Crystal & Symmetry & System & Method & Remark & (2+/3+) level relative to the valence band maximum [eV] & (2+/3+) level's depth below the conduction band minimum [eV] & (1+/2+) level relative to the valence band maximum [eV] & (1+/2+) level's depth below the conduction band minimum [eV] & (1-/1+) level relative to the valence band maximum [eV] & (1-/1+) level's depth below the conduction band minimum [eV] \\
\hline
Bi2Mo3O12 & P21/c & Mo on Bi's site, site 4e at 0.09 0.13 0.42 & r2SCAN with HSE06 band edges & further charges may be stable & 1.98 & 1.70 & 2.25 & 1.44 & 2.77 & 0.91 \\